Calculated properties

According to r²SCAN+rVV10, the reaction MoOCl4 → MoOCl4* (with its Mo=O added across a bond of the surface's Si, which opens) on α-cristobalite SiO₂(101) slab terminated with OCH₃ at 4.9 groups/nm² (A = 1.63 nm² per cell) has a length of the new Mo-O bond in the product of 1.84 Å and a length of the new O-Si bond in the product of 1.64 Å.